[HISS] Mg₂V₂O₇ [P1̄], +1.6% uniaxial strain along [100], other dimensions held: theoretical band gap = 5.01 eV
[DFT (r2SCAN)] NaTlS₂ [R3m]: Tr(κL)/3 at 300 K = 1.351 W/m·K, lattice thermal conductivity κ⊥ (normal to c) at 300 K = 1.501 W/m·K, lattice thermal conductivity κL along c at 300 K = 1.050 W/m·K, direction-averaged lattice contribution to the thermal conductivity at 300 K with every element isotopically pure = 1.351 W/m·K
[DFT (LDA)] AlSc₃O₆ [R3]: electron band mass = 2.33 m0
[DFT-PBEsol] Ag6InSn [P-6m2]: elastic constant C33 = 166.2 GPa, elastic constant C44 = 34.51 GPa, Poisson's ratio νH in the Hill approximation = 0.360, polycrystalline longitudinal sound velocity = 3.773 km/s, vt (polycrystal) = 1.764 km/s, Debye temperature from elastic constants = 225.8 K
[vdW-DF3-opt2] RbKCa₂Sb₂ [P4mm]: theoretical band gap = 1.42 eV
[AM05] SrMgAu2 [P4/mmm] (remark: without LO-TO splitting): maximum zone-center phonon frequency (no LO-TO splitting) = 216 cm⁻¹
[HISS] SrMgAl₄ [P6/mmm], -2% uniaxial strain along [11-20]: electronic density of states near the Fermi level (within about 0.2 eV) = 0.361 states/eV per atom
[rVV10] Ta₂CTe₂ [R3̄m]: elastic constant C33 = 61.87 GPa, elastic constant C44 = 5.61 GPa, Poisson's ratio νH in the Hill approximation = 0.306
[WC] Cs₄Mg₂Cd₂As₃P [Fmm2] (remark: doubtful: it includes the strain energy of another functional's geometry): E_mix (ref. Cs₂MgCdP₂ and Cs₂MgCdAs₂, both P4̄m2) = 1.651 meV/atom
[PET-OMAD-S (machine-learned potential)] ScNi [Pm3̄m]: polycrystalline shear modulus in the Voigt-Reuss-Hill approximation = 46.70 GPa, polycrystalline Young's modulus (Hill) = 122.8 GPa, elastic constant C11 = 160.4 GPa, elastic constant C12 = 85.93 GPa, elastic constant C44 = 54.32 GPa, Poisson's ratio νH in the Hill approximation = 0.315
[r2SCAN+D4] Mg₂Cd₃Se₂Te₃ [Imm2], at 2 GPa: theoretical band gap = 1.66 eV
[MACE-MPA-0+D3(BJ) (machine-learned potential)] ordered Sn₀.₅Ge₀.₅ [P3m1], +1.5% biaxial strain in the (11-20) plane: E_strained − E_unstrained = 3.856 meV/atom, average in-plane stress (tensile positive) = 1.438 GPa
[DFT (r2SCAN)] PdPt₃Ag₄ [C222]: E_form = 0.01 eV per atom
[HSE12] Co₃ZnAl₂ [P4/mmm]: bulk elastic modulus = 194 GPa
[DFT (r2SCAN)] CrCo₂Zn [Fm3̄m]: magnetic moment = 0.65 μB/atom
[DFT-PBEsol] CuAu₃In₈ [Pm3̄m]: E_form = -0.19 eV per atom
[PBEsol+DMFT] Sc₂Ni₂Ge [Immm]: maximum long-time d-shell magnetic moment in the paramagnetic phase = 0.036 μ_B, maximum equal-time d-shell moment = 0.992 μ_B, quasiparticle mass renormalisation = 1.086
[DFT-PBEsol] KLiSnS₂ [C2/m]: theoretical minimum vertical band gap = 1.557 eV
[PET-OMAD-S (machine-learned potential)] MgSe [Pmmn] (remark: without LO-TO splitting): maximum zone-center phonon frequency (no LO-TO splitting) = 328 cm⁻¹
[MACE-MPA-0 (machine-learned potential)] LaCuNiP₂ [I4̄m2]: bulk elastic modulus = 103 GPa
[DFT (r2SCAN)] Zr₂Pt₂GeSi [R3m]: lattice parameter a = 4.340 Å, length of lattice vector c = 21.27 Å, D_calc = 9.668 g/cm3, average nearest-neighbor distance = 2.638 Å
[DFT (LDA)] LuBiO₂I₂ [P4mm]: atomic volume = 22.4 A^3/atom
[DFT (LDA)] Ge2Te3 [P-31m]: electronic density of states near the Fermi level (within about 0.4 eV) = 0.395 states/eV per atom
[HSEsol] Hf₂ZrTe₄SSe [Cm]: theoretical band gap = 0.00 eV